Computed values

Task: estimate the HSE06 hybrid DFT result for ditungsten trinitride [#144].
Answer: calculated band gap with SOC 0.00 eV

Q: What does r2SCAN meta-GGA give for Ti₄Sb₂N [#55]?
A: The calculated band gap with SOC is 0.00 eV.